First-principles data

When PbCN2 [R-3m] is calculated with hybrid DFT (HSE06), the calculated E_g (direct) is 3.08 eV and the calculated E_gap with SO coupling is 1.62 eV. We ran DFT (r2SCAN) on the (10-14) face of CaGaGe [#194] and found that its work function Φ is 3.85 eV. When Y4InN3 [#194] is calculated with r2SCAN+rVV10, the B_0 is 121 GPa. When an interstitial Si atom in YB4 [#127] is calculated with DFT (r2SCAN), the change in total cell magnetisation on addition of one silicon atom is 0.00 Bohr magnetons. When the (11-20) face of Ir3Al4 [#166] is calculated with DFT (r2SCAN), the surface energy σ is 1.96 J m⁻². We ran a search for surface states (r2SCAN+rVV10) on CdAlSbTe [R3m] and found that its calculated energy depth to which empty surface states extend into the bandgap is 0.07 eV, its calculated intrusion of filled surface bands into the bulk gap is 0.00 eV and its calculated total extent of surface states into the band gap is 0.07 eV. We ran r2SCANh on Sc16Mo7PoO48 [Fmmm] and found that its magnetic moment per atom is 0.00 Bohr magnetons per atom. When Sc7CrB16 [#191] is calculated with DFT (r2SCAN) (remark: the magnetic order is undecided), the magnetic moment per atom is 0.05 Bohr magnetons per atom.